Computed values

* MoNi2Zn, (110) film, about 7 Å thick, with Ti for the outermost Mo: HSE06 workfunction 4.12 eV
* RuCoNiAl, (100) film, about 7 Å thick, with Pt for the outermost Al: HSE06 net spin moment 1.20 Bohr magnetons per atom
* MgLa2Ge2 [P4/mbm, no. 127], neutral La on the Mg site (La_Mg), 30-atom cell, from the pure elements: MACE-MPA-0 (machine-learned potential) defect formation energy 0.58 eV
* SrCa2YPd [P4/mmm], neutral Sr interstitial, 30-atom cell: r2SCAN mean density of states in a window of roughly ±0.4 eV centred on E_F 0.979 states/eV per atom